DFT results

At the r2SCAN level, V$_4$Co$_4$SiGe$_3$ [P$\bar{4}$3m] shows a formation energy of -0.42 eV per atom.